First-principles data

amorphous In-Ga-Zn oxide (In:Ga:Zn = 1:3:6), H atom (of a hydroxyl; nearest O at 0.977 and 2.00 Å; its O has Ga at 1.89 Å (which has 4 O), Zn at 2.10 Å (5 O), Zn at 2.21 Å (4 O)) at interstitial H (charge +1; as a hydroxyl; nearest metals Zn at 2.3 Å, Ga at 2.5 Å, Ga at 2.6 Å, Zn at 2.7 Å and Ga at 3.1 Å)
functional: r2SCAN meta-GGA
remark: such values missed their lab check, which had only other elements; a learned potential made the glass
²H quadrupole coupling constant C_Q: 0.260 MHz
quadrupole asymmetry parameter η: 0.01

InSb (F-43m) with Mg on 6.25% of the In sites (9.0×10²⁰ cm⁻³), periodic array of neutral dopants, at the undoped r2SCAN+rVV10 lattice, no spin-orbit coupling
functional: r2SCAN meta-GGA
remark: not checked against measurements
EV − EF (undoped host with the same number of holes in jellium): 0.305 eV

a-In-Ga-O (cation ratio In:Ga = 1:2), H atom (neighbours Ga at 1.53 Å (which has 3 O); nearest O at 2.24 and 2.69 Å) at an O vacancy holding one H (charge -1; as H on metal; the missing O was bonded to 3 Ga; nearest metals Ga at 1.6 Å, In at 2.2 Å, Ga at 2.3 Å, Ga at 2.9 Å and Ga at 3.4 Å)
functional: LAK on r²SCAN geometries
remark: such values missed their lab check, which had only other elements; a learned potential made the glass; metals trap two of the electrons, and in HSE06 such forms are almost never as stable as charge +1
²H quadrupole coupling constant C_Q: 0.086 MHz
quadrupole asymmetry parameter η: 0.06

interstitial H near the interface of Al2O3 on cation-terminated In0.5Ga0.5As(001), 5.1 Å into the amorphous Al2O3 from interface 1, the upper cation-terminated (001) face of In0.5Ga0.5As against Al2O3, bonded to 1 O at charge +1, bonded to 2 Al at charge -1
functional: HSE06 hybrid DFT
remark: one site in one model; one charge is only metastable; includes a wider rearrangement of the stack; this method missed its lab check
E(+1/-1) − EV, with EV of In0.5Ga0.5As: 2.19 eV
(+1/-1) charge transition level below the CBM of In0.5Ga0.5As: -1.67 eV
ε(+1/-1) − E_VBM, a-Al2O3: 4.33 eV
energy from the +1/-1 transition level up to the amorphous Al2O3 CBM: 1.11 eV

solid Ta(C5H15N2Si)(NtBu)(NMe2)2 (C5H15N2Si has SMILES CN(C)[N-][Si](C)(C)C), molecular crystal, space group P21/c, 8 formula units per primitive cell
functional: r²SCAN-D4//rev-vdW-DF2
remark: the same calculation in rev-vdW-DF2 missed its lab check on differences between like compounds
E_sub (no ZPE or thermal corrections): 101.2 kJ mol⁻¹
subl. enthalpy (298 K, ΔE_static − 2RT approximation): 96.3 kJ mol⁻¹
change in D4 dispersion energy on sublimation (static, gas minus crystal): 70.7 kJ mol⁻¹

(101) α-cristobalite SiO2 bearing 4.9 Si-H bonds per nm², etch step (*O)3SiH + H2O(g) → (*O)2SiH(OH) + *OH (H2O breaking the Si-O back bond), 1.63 nm² supercell
functional: HSE06-D3(BJ)//r²SCAN+rVV10
remark: not checked against measurements
adsorption energy ΔE_ads of the unreacted species (more negative = more strongly bound): -0.22 eV
E(product) − E(separated reactants): 0.54 eV
relative energy of the product at the best site found (separated reactants as zero): 0.03 eV

a-Ga-Zn-O (cation ratio Ga:Zn = 2:1), O atom (bonded to 2 Ga and 1 Zn; 2.89 Å from the defect) at an O vacancy holding one H (charge +1; as H on metal; the missing O was bonded to 3 Ga; nearest metals Ga at 1.8 Å, Ga at 1.9 Å, Ga at 2.9 Å, Ga at 3.5 Å and Zn at 3.5 Å)
functional: r2SCAN meta-GGA
remark: such values missed their lab check; a learned potential made the glass
NQCC C_Q for ¹⁷O: 5.23 MHz
quadrupole asymmetry parameter η: 0.14

gaseous InOF, name: fluorooxoindium
functional: ωB97M-V//ωB97X-D3(BJ)
O 2p weight in the excess-electron MO of the relaxed anion: 84 %
In 5s weight in the excess-electron MO of the relaxed anion: 8 %
rms radius of the added electron's orbital at the anion equilibrium geometry: 1.5 Å

CF2_ads on iridium (100)
functional: rev-vdW-DF2
remark: this method missed its lab check
formation energy relative to HF(g), CH4(g) and H2(g): 1.54 eV

NbAl3 (I4/mmm), Os on Al's site, the lowest of the inequivalent sites, rich limits set by the pure elements or spontaneous vacancies, ignoring other compounds
functional: r2SCAN meta-GGA
remark: not checked against measurements
solution energy of Os under Nb-rich conditions, relative to bulk Os: 1.07 eV
solution energy of Os under Al-rich conditions, relative to bulk Os: 1.71 eV

CHCHN adsorbed on Al-terminated NiAl(100)
functional: rev-vdW-DF2
remark: this method missed its lab check
formation energy relative to CH4(g), NH3(g) and H2(g): 0.96 eV

Si4O5N2 glass, reaction Si-O + HCl → Si-Cl + H-O of one molecule with one Si-O bond, arithmetic mean across 3 typical bonds
functional: rev-vdW-DF2 on r²SCAN+rVV10 geometries
remark: barely checked against measurements; a learned potential made the glass; probably about 0.2 eV too low, to judge by coupled cluster on molecules; many such bonds gave no path; at some sites the attacked bond doesn't fully break; at some sites a higher saddle may lie on the way
E(TS) − E(free molecule) − E(empty glass): 1.65 eV
barrier height from the molecule's lowest-energy configuration adjacent to the bond: 1.14 eV

m-HfO2, Cu–C defect pair (Cu_i–C_O), charge 0, spin 1/2, on the O site with 4 Hf at a mean 2.20 Å, about C1 symmetry, nucleus: O with 1 Cu at 1.98 Å and 3 Hf at 2.11 to 2.20 Å, 3.04 Å from the atom with the most spin
functional: r²SCAN on HSE06 geometries
oxygen-17 quadrupole coupling constant (QCC): -1.92 MHz
integrated spin magnetization in the atom's Voronoi volume: 0.018 electrons

MoS2, recoiling Mo atom, 2H, bonded to 6 S, 150 atoms at 0 K, r2SCAN+rVV10 lattice, kick [-1 0.52 0.48 0.11], 36° off bond, 0.9 Å impact parameter with the Mo atom 3.0 Å ahead, one run after a 32.6 eV kick
functional: r²SCAN molecular dynamics
PKA displacement magnitude Δr(t = 6.96 fs): 0.55 Å
PKA displacement magnitude Δr(t = 9.97 fs): 0.77 Å
PKA displacement magnitude Δr(t = 14.95 fs): 1.10 Å
PKA displacement magnitude Δr(t = 20.73 fs): 1.43 Å
PKA displacement magnitude Δr(t = 31.53 fs): 1.87 Å
PKA displacement magnitude Δr(t = 46.99 fs): 2.20 Å

*HCO → *CO + *H on the Hf/N-terminated HfN(100) facet
functional: rev-vdW-DF2
remark: not checked against measurements
ΔEr (each adsorbed species calculated separately): 0.32 eV

zinc-blende InP, Ni substituting for In, net magnetization 3 μB (q = 0), 2 μB (q = -1)
functional: DD-r²SCAN
remark: such values missed their lab check
structural relaxation energy of the q = 0 state from the atomic positions of the q = -1 state: 0.17 eV
S (q = 0, from the q = -1 geometry): 9.3
effective vibrational quantum ħΩ at charge 0 along the generalized coordinate Q between charge states 0 and -1: 16 meV
structural relaxation energy of the q = -1 state from the atomic positions of the q = 0 state: 0.18 eV
S (q = -1, from the q = 0 geometry): 9.6
effective vibrational quantum ħΩ at charge -1 along the generalized coordinate Q between charge states 0 and -1: 17 meV

2H-WSe2, Cl substituting for Se, net magnetization 0 μB (q = +1), 1 μB (q = 0)
functional: HSE06 + one-dimensional multiphonon theory
remark: such values missed their lab check badly, and real capture can be far faster
hole capture cross-section σp at room temperature via direct multiphonon emission, defect charge q = 0 before capture: 1.8e-24 cm²
hole capture cross-section σp at 450 K via direct multiphonon emission, defect charge q = 0 before capture: 2.5e-22 cm²
direct multiphonon rate coefficient for hole capture at room temperature into the defect with initial charge q = 0: 2.4e-17 cm³/s

amorphous indium gallium zinc oxide with an atomic ratio of In:Ga:Zn = 4:2:3, O atom (bonded to 2 In and 1 Ga; 3.41 Å from the defect) at an O vacancy (charge +2; the missing O was bonded to 2 In, 1 Ga and 1 Zn; nearest metals In at 2.1 Å, Zn at 2.3 Å, Ga at 2.5 Å, In at 2.7 Å and In at 3.4 Å)
functional: r2SCAN meta-GGA
remark: such values missed their lab check; a learned potential made the glass
NQCC C_Q for ¹⁷O: 3.49 MHz
quadrupole asymmetry parameter η: 0.72

Zn atom inserted into amorphous Pd80Si20, largest interstitial voids as initial sites, relaxed, arithmetic mean over sites
functional: r2SCAN meta-GGA
remark: this method missed its lab check; a learned potential made the glass; single hops understate the barrier to diffusion
minimum single-hop barrier: 0.74 eV

GaMe3 adsorbed on bare α-Al2O3(1-102), undissociated, 0.82 molecules/nm²
functional: r²SCAN+rVV10
closest bonding distance of adsorbate C to surface Al: 2.19 Å
closest bonding distance of adsorbate Ga to surface O: 1.95 Å
largest Δd(Ga-C) on adsorption: 0.159 Å

H interstitial in amorphous In-Ga-Zn-O (In:Ga:Zn = 1:2:1), site-averaged value
functional: HISS + transition-state theory with r²SCAN prefactors
remark: a learned potential made the glass; not checked against measurements; in r2SCAN it would probably ionise first at some sites
base-10 logarithm of the transition-state-theory rate (per second) of the lowest-barrier H hop between metal neighbors, q = -1, 100 °C: 0.6

InMe3 adsorbed on Ge(100)-(2×1), with one SH and one H on each dimer, and every SH on the same side of the row, coverage 0.78 per nm², reacted: split into InC2H7S (with SH from the surface, on S) and CH3 (on Ge), 1 In-C bond opened
functional: ωB97M-V//r²SCAN+rVV10
remark: not checked against measurements; other products may be lower
energy of reactive adsorption from the gas phase, negative for exothermic adsorption: -1.35 eV

amorphous In-Ga-Zn oxide (In:Ga:Zn = 2:1:1), O atom (neighbours Zn at 1.98 Å (which has 5 O), In at 2.07 Å (6 O), In at 2.08 Å (4 O); 2.6 Å from the defect) at an O vacancy with one H 3.4 Å away (charge 0; as H on metal; the missing O was bonded to 3 In and 1 Zn; the metals nearest to the vacant site are Ga at 1.7 Å, In at 1.8 Å, In at 2.3 Å, Zn at 2.9 Å and In at 3.6 Å)
functional: HSE06 on r²SCAN geometries
remark: a learned potential made the glass; this form is never the stable one in HSE06
s-orbital spin population in the atom's PAW sphere: 0.006 electrons
p-orbital spin population in the atom's PAW sphere: 0.061 electrons

excess helium atom in a-TiN, in one cell, at the most stable site, with nearby atoms N 2.33, N 2.43, Ti 2.43, N 2.47, Ti 2.87, Ti 2.88, Ti 2.89, Ti 3.05 Å away
functional: r2SCAN meta-GGA
remark: a learned potential made the glass
helium vibrational wavenumber in the fixed host (lowest of three modes): 117 1/cm
rigid-host ν_vib(He) for the middle of the three modes: 369 1/cm
ν_max of the three He modes (host fixed): 490 1/cm

amorphous indium gallium zinc oxide with an atomic ratio of In:Ga:Zn = 1:4:1, O atom (bonded to 1 In and 2 Ga at 1.92 to 2.04 Å), non-defective cell, melt-quench realization 6
functional: LAK on r²SCAN geometries
remark: such values missed their lab check; a learned potential made the glass
NQCC C_Q for ¹⁷O: 3.90 MHz

m-ZrO2, Pt substituting for Zr, net magnetization 0 μB (q = 0), 1 μB (q = -1)
functional: r2SCAN meta-GGA
remark: one charge is never the lowest (negative U); this method missed its lab check
(0/-) defect level above the top of the valence band: 2.71 eV
(0/-) defect level below the bottom of the conduction band: 1.44 eV

Co(iPr-dad)2 adsorbed on Co/Si-terminated CoSi2(110), iPr-dad: 1,4-diisopropyl-1,4-diazabutadiene
functional: r²SCAN+rVV10//rev-vdW-DF2
remark: the same calculation in rev-vdW-DF2 missed its lab check on binding energies
adsorption Gibbs free energy ΔG_ads(T, p) at T = 200 °C and p = 10 Pa, harmonic approximation: -0.07 eV
adsorption Gibbs free energy ΔG_ads(T, p) at T = 300 °C and p = 10 Pa, harmonic approximation: 0.27 eV
adsorption Gibbs free energy ΔG_ads(T, p) at T = 400 °C and p = 10 Pa, harmonic approximation: 0.60 eV

loss of one O atom from adsorbed MoO2I2 to the Mo(110) surface, leaving MoOI2* and O*, at an oxygen precoverage of 10.7 atoms per nm², 1.12 nm² surface supercell
functional: harmonic transition-state theory on RPBE//rev-vdW-DF2
remark: the layer has a lower arrangement that the search missed; the barrier may be far too high, as the path may not begin at the reactant's lowest pose; the layer rearranges into a higher form than its reference, and a lower one may exist
log10 of the unblocked reaction probability per gas-surface encounter at 300 °C (no blocking by the layer): -2.7

Si(111) with a full monolayer of Cl, one bound to each top Si atom, Xe atom (no bond to the surface) of reacted XeF2 (split into Xe (with no bond to the surface) and 2 × F (on Si)), at a coverage of 0.87/nm²
functional: HSE06 ΔSCF on r²SCAN+rVV10 geometries
remark: its lab check passed, but had no case like this; other products may be lower
Xe 3d5/2 core-level binding energy (CLBE, from the surface's pre-adsorption vacuum level, aligned to one measured peak): 675.08 eV

N at the coincidence interface of Cu(111) with Ti(0001), one solute atom per 0.66 nm², matched at 4:3 surface cells, rotated by 30°, Ti strained by -0.6% and -0.6%
functional: r2SCAN meta-GGA
remark: not checked against measurements; an idealized interface, with no sites tried inside the Ti; a lower, rearranged form isn't counted
minimum segregation energy over all sites, relative to an interstitial site in bulk Cu (negative if bound): -3.96 eV

ligand-exchange pathway from NbBr5 + BCl3 to NbBr4Cl + BBrCl2 in the gas phase
functional: r²SCAN-D4//ωB97X-D3(BJ)
remark: not checked against measurements
ΔHTS (298 K, singlet, step 1 of 2, vs. separated reactants): 10.1 kJ mol⁻¹

a-In-Ga-O (cation ratio In:Ga = 1:5), O atom (neighbours Ga at 1.95 Å (which has 5 O), Ga at 2.01 Å (6 O), In at 2.07 Å (5 O), Ga at 2.26 Å (4 O); 2.57 Å from the defect) at interstitial H (charge -1; as H on metal; nearest metals Ga at 1.6 Å, In at 2.1 Å, Ga at 3.0 Å, Ga at 3.0 Å and Ga at 3.3 Å)
functional: r2SCAN meta-GGA
remark: not checked against measurements; a learned potential made the glass; usually not the lowest form at this charge; without the cell's charged background, about 0.2 eV higher per unit of positive charge; with the core hole its sign may differ
initial-state chemical shift of the O 1s binding energy from its mean in the defect-free film: -0.66 eV
defect-induced initial-state shift in the O 1s binding energy of the same atom: -0.73 eV